Formula & Space group & Functional & ΔE$_f$ [eV per atom] \\
\hline
MgThN$_2$ & No. 74 & DFT (r2SCAN) & -1.39 \\